With rev-vdW-DF2, we obtain for SiH<sub>2</sub>Br<sub>2</sub>* → SiH<sub>2</sub>Br* + Br* on Si-terminated HfSi(210) (b < c < a) (remark: not checked against measurements) a reaction energy (each species adsorbed separately) of -0.49 eV.

With HSE06 (partly with r²SCAN force constants) + T-matrix and Boltzmann transport, we obtain for W on Si's site in diamond cubic Si [Fd-3m] (charge -1, 1 unpaired electron, no free-carrier scattering, 1e20 defects/cm³) (remark: the same calculation in r2SCAN missed its lab check on dopants that give free carriers; leaves out scattering by the defect's spin or reorientation; from a small supercell, whose images affect the defect strongly; the force constants are rough) a lattice thermal conductivity at 300 K (with only the defect's mass change) of 63.3 W/(m K) and a lattice thermal conductivity at 300 K (with only the defect's force-constant change) of 109 W/(m K).

With DFT-HSE06, we obtain for H substituting for O in a stack of amorphous ZrO<sub>2</sub> sandwiched between TiN(001) electrodes, with 5.2 nm⁻² of excess O (1.9 Å from the electrode's outer plane at interface 1, at a site bonded to 1 Ti + 2 Zr, 8.6×10¹³ per cm²) (remark: one site in one model; includes a wider rearrangement of the stack; not checked against measurements) a formation energy at the electrode's Fermi level (against H2 molecules and O2 molecules) of 4.38 eV.

Calculations on one impact of a neutral 50 eV Ar atom on hydroxylated monoclinic HfO2(-111), with 2.3 terminal OH, 2.3 bridging OH and 2.3 H2O per nm² (incident along the normal, aimed at a point 0.1 Å from the highest Hf atom, on a line that passes 1.78 Å from O 1.0 Å below the top and 0.10 Å from Hf 2.1 Å below the top, slab at 0 K, depths below the host's highest atom, negative above it) with r²SCAN molecular dynamics (remark: the pseudopotentials make the closest collision's repulsion too high; the total energy wasn't well conserved; one trajectory, not a mean) yield a gain in potential energy (at 26.8 fs) of 15.06 eV, a gain in potential energy (at 34.1 fs) of 4.17 eV, a gain in potential energy (at 40.6 fs) of 5.26 eV, a gain in potential energy (at 47 fs) of 6.35 eV, a gain in potential energy (at 53.4 fs) of 8.65 eV and a gain in potential energy (at 94.1 fs) of 18.04 eV.

Calculations on a Ge dangling bond (backed by three Ge) with added H near the interface of GeO2 on Ge(001) (1.4 Å into the Ge from interface 2) with DFT-HSE06 (remark: one site in one model; a lower structure may be missing; not checked against measurements) yield a passivation reaction energy (negative if exothermic) exchanging atoms with H2 molecules (Fermi level at mid-gap of Ge) of -0.34 eV.

With RPBE on rescaled r²SCAN geometries, we obtain for S diffusing interstitially in Al [Fm-3m] (remark: not checked against measurements; the barrier differs much at the rougher settings that chose the path) a migration barrier for diffusion in three dimensions (without zero-point energy) of 0.45 eV and a migration barrier for diffusion in three dimensions (with zero-point energy from r2SCAN) of 0.42 eV.

With ωB97M-V//ωB97X-D3(BJ), we obtain for the precursor complex of the gas-phase O-atom transfer IrCl(CO)<sub>2</sub> + N<sub>2</sub>O → IrOCl(CO)<sub>2</sub> + N<sub>2</sub> (singlet) (remark: not checked against measurements; strong spin-orbit coupling is left out) an enthalpy at 298 K relative to the separated reactants of -55.4 kJ/mol.

Calculations on Bi on Ti's site in amorphous TiB2 (mean over sites) with PBEsol on r²SCAN geometries (remark: not checked against measurements; a learned potential made the glass; other atoms move most in some hops; sites were chosen for an easy hop of the host's atom) yield a barrier to hop into a neighbouring Ti vacancy of 1.52 eV.

With DFT-r2SCAN, we obtain for a Zn atom (neighbours O at 1.94, 1.95, 2.08 and 2.08 Å; nearest metal Zn at 3.09 Å; 2.57 Å from the defect) at interstitial H (charge +1; as a hydroxyl; nearest metals Zn at 2.5 Å, Zn at 2.6 Å, Ga at 3.3 Å, Zn at 3.4 Å and In at 3.4 Å) in amorphous InGaZnO4 of low density (5.24 g/cm³) (remark: such values missed their lab check; a learned potential made the glass; includes a lasting rearrangement of the glass) a quadrupole coupling C_Q of ⁶⁷Zn of 24.2 MHz and a field-gradient asymmetry η of 0.41.

Calculations on the reaction MoF<sub>5</sub>* + H* → MoF<sub>4</sub>* + HF* on Mo/Si-terminated tetragonal MoSi<sub>2</sub>(110) with RPBE//rev-vdW-DF2 (remark: this method puts whole depositions too far uphill) yield a reaction energy (each species adsorbed separately) of 0.18 eV.

Calculations on La on Si's site near the interface of nitrided SiO2 on the polar faces of 4H-SiC (2.9 Å into the 4H-SiC from interface 1, the Si face, (0001), of 4H-SiC against nitrided SiO2) with HISS (remark: one site in one model; shallow levels aren't counted) yield a stable charge with the Fermi level at the VBM of 4H-SiC of 2 e and a stable charge with the Fermi level at the CBM of 4H-SiC of -1 e.

With PBEsol ΔSCF on r²SCAN+rVV10 geometries, we obtain for a surface Zn atom (bonded to 3 F and O, and to Cl of the adsorbate; 1.3 Å below the adsorbate-free surface's top heavy atom) beside reacted AlMe2Cl (split into C2H6Al (on F, O and Zn) and Cl (on Zn)) on ZnO(10-10) (wurtzite), fluorinated, 11.9 F per square nanometre (coverage 0.75 per nm²) (remark: its lab check passed, but had no case like this; the surface is metastable, as it has a lower form; its calibration, in a metal, may not carry over; other products may be lower) a core-level Zn 2p3/2 binding energy (from the vacuum level of the adsorbate-free surface, calibrated to one measured line) of 1028.22 eV.

With r²SCAN on r²SCAN+rVV10 geometries, we obtain for an N atom (in C9H17N2Zr; bonded to 2 C and Zr, and to Ti of the surface) of reacted ZrCp(NMe2)3 (split into C9H17N2Zr (on Si and Ti) and C2H6N (on Ti)) on bare C54-TiSi2(001) (coverage 0.64 per nm²) (remark: the thin slab distorts; the surface is metastable, as it has a lower form; other products may be lower) a Bader charge of N (ground state) of -1.30 e, a Bader charge of N (with the core hole, counting its charge) of -1.22 e and an adsorbate's gain of Bader electrons with the core hole (which overstates the charge transfer) of 0.59.

With LAK on r²SCAN geometries, we obtain for a Ga atom (bonded to 4 O; 2.58 Å from the defect) at interstitial H (charge +1; as a hydroxyl; nearest metals Zn at 2.4 Å, Ga at 2.6 Å, Zn at 2.6 Å, Zn at 2.7 Å and In at 2.8 Å) in amorphous In-Ga-Zn oxide (In:Ga:Zn = 5:1:6) (remark: such values missed their lab check; a learned potential made the glass; the sign means little, as η is near 1) a quadrupole coupling C_Q of ⁷¹Ga of 9.8 MHz.

Calculations on In on Ta's site in amorphous TaB2 (mean over sites) with DFT-r2SCAN (remark: not checked against measurements; a learned potential made the glass; some hops end in hardly any well; only 2 sites gave a value; sites were chosen for an easy hop of the host's atom) yield a barrier to hop into a neighbouring Ta vacancy of 0.67 eV and an activation energy of the vacancy hop relative to Ta's own (barrier difference less binding) of -1.93 eV.

With LC-ωPBE-D3(BJ)/SMD//B3LYP-D4, we obtain for the aqueous cleavage of the In-O bond of In(OH)2(H2O)-OIn(OH)2(H2O) (a cluster model of In2O3) by water (3 further explicit waters, in pure water, hydrolysis) (remark: this method missed its lab check; the metal has fewer neighbors than in many solids, so may react far more easily than its film; the metal may hold too few waters; ωB97M-V's barriers on metals are below measured ones; forms with a further bridge, which can be much lower, were left out) a Gibbs energy barrier at 25 °C (largest rise from the reactants or any minimum reached first) of 29.1 kJ/mol and a log10 of the Eyring rate per bond in s⁻¹ (25 °C, in pure water) of 7.7.

With harmonic transition-state theory on optB88-vdW//rev-vdW-DF2, we obtain for the reaction SiH3CH3* → CH3* + SiH3* on Si-terminated CoSi2(111) precovered with 1.3 iPr-amd per nm² (1.49 nm² cell, iPr-amd: N,N'-diisopropylacetamidinate) (remark: the same calculation in rev-vdW-DF2 missed its lab check on clean surfaces' barriers) a log10 of the forward rate constant in s⁻¹ (200 °C) of -9.8, a log10 of the forward rate constant in s⁻¹ (300 °C) of -6.3, a log10 of the forward rate constant in s⁻¹ (400 °C) of -3.8, a log10 of the backward rate constant in s⁻¹ (300 °C, per site at unit coverages) of -7.3 and a log10 of the reaction probability per collision from the gas (300 °C, if the layer doesn't block it) of -17.8.

Calculations on a Na adatom on Pt(111) with r²SCAN+rVV10 (remark: this method missed its lab check on barriers; the program warned about an electronic state) yield a hopping diffusion barrier in the easiest direction of 0.027 eV.

Calculations on the gas-phase dissociative electron attachment e⁻ + Mn(iPr-amd)2 → Mn(iPr-amd)⁻ + iPr-amd (iPr-amd: N,N'-diisopropylacetamidinato) with ωB97M-V//ωB97X-D3(BJ) (remark: not checked against measurements) yield a thermochemical threshold energy at 0 K of 3.73 eV.

Calculations on a Zn atom (bonded to 4 O; 3.71 Å from the defect) at interstitial H (charge -1; as H on metal; nearest metals Zn at 1.6 Å, In at 2.1 Å, In at 2.6 Å, In at 3.0 Å and In at 3.4 Å) in amorphous indium gallium zinc oxide with an atomic ratio of In:Ga:Zn = 2:1:2 with DFT-r2SCAN (remark: such values missed their lab check; a learned potential made the glass; usually not the lowest form at this charge) yield a quadrupole coupling C_Q of ⁶⁷Zn of -19.0 MHz and a field-gradient asymmetry η of 0.11.

With optB86b-vdW on r²SCAN geometries, we obtain for Ag diffusion via vacancies in Ni<sub>2</sub>Al<sub>3</sub> [P-3m1] (on Ni's site, paired with a vacancy of Ni, rich limits set by the pure elements or spontaneous vacancies, ignoring other compounds) (remark: the same calculation in r2SCAN missed its lab check; the whole cell distorts, so it may depend on the cell's size; an upper bound; diffusion in real samples may be far faster) an activation energy of diffusion with equilibrium vacancies (Ni-rich) of 4.47 eV and an activation energy of diffusion with equilibrium vacancies (Al-rich) of 2.92 eV.

With ωB97M-V//r²SCAN+rVV10, we obtain for the ligand transfer Cl* + CH3COOH → CH3COO* + HCl, which hands CH3COO to a top Cu atom (originally bonded to 3 Cl) on CuCl surface with (110) orientation (1.60 nm² cell) (remark: not checked against measurements; the whole slab distorted, so it may not be the real surface) an adsorption energy before reaction (negative if bound) of -0.74 eV and a reaction energy (from the separated reactants to the separated products, in the surface's lowest form found) of 0.65 eV.

Calculations on MoI<sub>4</sub>* → MoI<sub>3</sub>* + I* on Mo(110) precovered with 10.7 O/nm² (1.12 nm² cell) with r²SCAN+rVV10//rev-vdW-DF2 (remark: the same calculation in rev-vdW-DF2 missed its lab check on clean surfaces' barriers; the layer rearranges into a higher form than its reference, and a lower one may exist; it may split as it lands; the layer has a lower arrangement that the search missed; the saddle has no imaginary mode on a rigid slab) yield an activation barrier from the adsorbed reactant of 0.99 eV.

With HSE06 on r²SCAN+rVV10 geometries, we obtain for indium-doped wurtzite GaN (8.33% of cation sites) ((0001) film at -2% biaxial strain, one quasi-random Ga44In4N48 cell, lowest unconstrained path found for polarization reversal in 48 formula units) (remark: not checked against measurements) a switching barrier of 118.9 meV per formula unit.

With rev-vdW-DF2, we obtain for the band of the Si-O stretch of O bonded to La and Si (the lower in wavenumber of 2 such; one mode per cell) at the reacting site before the step La-O-H* + HfCl4 → La-O-HfCl3* + HCl (earlier: LaCp3 binds at O-H and loses Cp as CpH, then H2O replaces the grafted group's Cp with OH, releasing CpH (twice)) on α-cristobalite SiO<sub>2</sub>(101) surface with 4.9 single silanol groups per nm² (1.6 nm² cell) (remark: not checked against measurements; other bonds also changed, which the equation doesn't show) an infrared intensity (per cell, field normal to the surface) of 0.1 km/mol.

With r²SCAN on r²SCAN+rVV10 geometries, we obtain for a C atom (bonded to H, 2 C and Mo; C-C 1.45 to 1.48 Å, C-Mo 2.27 Å) of intact adsorbed Mo(C6H6)2 on pristine tungsten (110) substrate (coverage 0.88 per nm²) (remark: partly dissociated, with a bond stretched by over 18%) a Bader charge of C (ground state) of -0.17 e, a Bader charge of C (with the core hole, counting its charge) of -1.18 e and an adsorbate's gain of Bader electrons with the core hole (which overstates the charge transfer) of 0.92.

With r²SCAN on HSE06 geometries, we obtain for a substitutional Ca impurity at the Y site in bixbyite Y<sub>2</sub>O<sub>3</sub> (charge 0, spin 1/2, on the Y site with 6 O at a mean 2.28 Å, about C1 symmetry, nucleus: O with 3 Y at 2.30 to 2.53 Å and 1 Ca at 2.52 Å, with the most spin) (remark: a lower, rearranged state exists) a quadrupole coupling eQVzz/h of ¹⁷O of -11.8 MHz and a net spin on the atom (in its Voronoi cell) of 0.638 electrons.

Calculations on a Ti atom (in C12H21O2Ti; bonded to 2 O and 5 C, and to O of the surface) of the adsorbed product of the step O-H* + Ti(C5Me5)(OMe)3 → O-Ti(C5Me5)(OMe)2* + MeOH on surface-hydroxylated anatase TiO<sub>2</sub>(001) (4.7 OH_t/nm²) (coverage 0.78 per nm²) with PBEsol ΔSCF on r²SCAN+rVV10 geometries (remark: its lab check passed, but had no case like this; the real surface's full reconstruction is left out; its calibration, in a metal, may not carry over; the product may have lower forms; less sure for a transition metal in a compound) yield a core-level Ti 2p3/2 binding energy (from the vacuum level of the adsorbate-free surface, calibrated to one measured line) of 461.70 eV.

With DFT-r2SCAN, we obtain for S migration along the hcp Ru (11-24)[1-100] symmetric tilt GB (remark: this method missed its lab check; may depend on the cell's width) a migration barrier of the pair of substitutional S and a vacancy on Ru sites (along [22-4-3]) of 1.57 eV.

Calculations on an O atom (bonded to 3 Zn at 1.90 to 1.94 Å) in amorphous In-Ga-Zn oxide (In:Ga:Zn = 1:1:4) (defect-free, quenched sample 5) with DFT-r2SCAN (remark: such values missed their lab check; a learned potential made the glass) yield a quadrupole coupling C_Q of ¹⁷O of 3.64 MHz and a field-gradient asymmetry η of 0.68.

Calculations on the dissociative (e,2e) ionization of gas-phase Ru(PF<sub>3</sub>)<sub>5</sub> to PF<sub>3</sub>⁺ and neutral Ru(PF<sub>3</sub>)<sub>4</sub> with ωB97M-V//ωB97X-D3(BJ) (remark: not checked against measurements) yield a thermochemical threshold energy at 0 K of 13.24 eV.

With r²SCAN+rVV10, we obtain for the reaction Zr(CH3COO)* + F* + CH3COOH(g) → Zr(CH3COO)2* + HF(g) at a top Zr atom (originally bonded to 6 F) on β-ZrF<sub>4</sub>(100) slab (1.54 nm² cell) (remark: not checked against measurements) a reaction energy of the ligand's uptake of -0.43 eV.